tetragonal Zr2Pt2InSb (I-42d)
functional: r2SCAN
in-plane (ab) hole effective mass: 1.0 m_0
hole mass parallel to the c-axis: 1.3 m_0

Rb2Ba6Sb5HO (I4/mcm)
functional: r²SCAN+rVV10
in-plane (ab) hole effective mass: 0.45 m_0
hole mass parallel to the c-axis: 26 m_0

rhombohedral Ba3MnNpS6 (R-3c)
functional: r²SCAN+rVV10
in-plane (ab) hole effective mass: 3.0 m_0
hole mass parallel to the c-axis: 2.4 m_0

tetragonal NH4OCN (P4/nmm)
functional: r²SCAN+rVV10
in-plane (ab) hole effective mass: 5.0 m_0
hole mass parallel to the c-axis: 6.4 m_0